Calculated properties

Within HSE06-D3(BJ)//r2SCAN+rVV10 with a ωB97M-V cluster correction, the etch step (*O)3Si(OH) + HF(g) → (*O)3SiF + H2O(g) (HF replacing OH, with a neighbouring group of the surface as the proton's relay) on α-quartz SiO2(10-10) with 7.6 vicinal silanols per nm² (1.31 nm² surface cell) (remark: r2SCAN+rVV10 missed its lab check on barriers; a higher saddle may lie on the way) is found to have an activation energy Ea with respect to the adsorbed reactant state of 1.65 eV, a ΔE‡ measured from the separated reactants of 1.02 eV, a backward barrier from the surface-bound products of 1.39 eV and a maximum energy increase from any state to any later state along the reaction path, counting desorption of 1.70 eV.
Within optB88-vdW//r2SCAN+rVV10, the reaction MoOF3* + H2 → MoHOF2* + HF on amorphous Si3N4 with 4.3 NH2 and 4.3 NH per nm², carrying the product of N-H* + MoOF4 → N-MoOF3* + HF (1.16 nm² cell) (remark: not checked against measurements; an unconfirmed saddle; its edge-sharing tetrahedra may be unusually reactive; one patch of a glass that a learned potential made; the slab has a lower form) is found to have a reaction barrier from the adsorbed state of 1.53 eV and a transition-state energy referenced to the reactants at infinite separation of 1.42 eV.
The etch step (*O)2(*SiH)SiF + HF(g) + H2O(g) → (*O)2SiF2 + *SiH2 + H2O(g) (HF breaking the Si-Si dimer bond, with H2O as the proton's relay; O inserted in two of its back bonds) on Si(100)-(2×1), with one H on each dimer atom (1.18 nm² cell) was studied in ωB97M-V//r2SCAN+rVV10 with a CCSD(T) cluster correction (remark: r2SCAN+rVV10 missed its lab check on barriers), where its energy barrier from the adsorbed state equals 1.50 eV, its energy of the TS referenced to the separated reactants equals 0.77 eV and its backward barrier from the adsorbed product state equals 3.03 eV.
Within rev-vdW-DF2//r2SCAN+rVV10, the reaction SiCl2(g) + Cl* → SiCl3* (insertion in a surface bond) at a surface Ge atom next to Si on Si(001)-2x1:Cl (2.36 nm² surface cell) (remark: not checked against measurements) is found to have an energy barrier measured from the adsorbed state of 0.24 eV, an apparent barrier referenced to separated reactants of -0.05 eV, an activation energy of the reverse reaction of 1.61 eV and an overall energy barrier (largest rise from any state to a later one) of 0.24 eV.
Within HSE06-D3(BJ)//r2SCAN+rVV10, the reaction OH* + SiMe3(NHSiMe3) → hmds* + H2O (SiMe3(NHSiMe3) = hexamethyldisilazane) on amorphous HfO2 with 6.7 OH per nm² (1.19 nm² cell) (remark: r2SCAN+rVV10 missed its lab check on barriers; one patch of a glass that a learned potential made) is found to have a reaction barrier from the adsorbed state of 1.24 eV and a transition-state energy referenced to the reactants at infinite separation of -0.08 eV.
The etch step (*Ge)(*GeH)GeF2 + HF(g) + H2O(g) → (*Ge)GeF3 + *GeH2 + H2O(g) (HF breaking the Ge-Ge chain bond, with H2O as the proton's relay; once the site has reacted with 1 HF) on (110) surface of germanium with every outermost atom terminated by a single hydrogen atom (1.36 nm² surface cell) was studied in RPBE//r2SCAN+rVV10 (remark: r2SCAN+rVV10 missed its lab check on barriers), where its activation energy Ea with respect to the adsorbed reactant state equals 1.90 eV, its ΔE‡ measured from the separated reactants equals 1.47 eV and its backward barrier from the surface-bound products equals 0.91 eV.
The reaction HfI4 → HfI3* + I* on bare TiN(100) surface (1.16 nm² supercell) was studied in rev-vdW-DF2//r2SCAN+rVV10 (remark: r2SCAN+rVV10 missed its lab check on barriers), where its reaction barrier from the adsorbed state equals 1.02 eV and its transition-state energy referenced to the reactants at infinite separation equals -2.43 eV.